DFT results

crystal & symmetry & system & method & remark & mean Fermi velocity [10⁵ m/s] \\
\hline
CdRh2Zn & Fm-3m & - & r2SCAN meta-GGA & doubtful & 5.321 \\
CdSnSe₂ & No. 123 & - & SCAN & doubtful & 7.355 \\
InGaTe₂ & No. 123 & at 3 GPa & HSEsol & doubtful & 8.316 \\
zirconium monosulfide & No. 129 & -1.6% biaxial strain in the (110) plane & HSE06 hybrid DFT & doubtful & 5.381 \\
Ti₃Si & No. 221 & - & DFT-LDA & doubtful & 2.193 \\
ScZrRuCu & No. 216 & - & DFT (PBEsol) & doubtful & 4.093 \\
GaAg3 & P-6m2 & on the lattice of AuAg3 & HSE06 hybrid DFT & doubtful & 11.14 \\
Pd3Ag & Pm-3m & -1.5% biaxial strain in the (001) plane & MN12-SX & doubtful & 6.434 \\
In₃Sn & No. 139 & - & DFT-LDA & - & 12.39 \\
TlAu₂Sb & No. 6 & - & HSE06 hybrid DFT & doubtful & 10.27 \\
AgLa₂Y & No. 123 & - & OFR2 & doubtful & 2.853 \\
LaY₂Sn & No. 123 & - & TASK & doubtful & 3.148 \\
Nb2C & P-3m1 & - & revTPSS & doubtful & 2.771 \\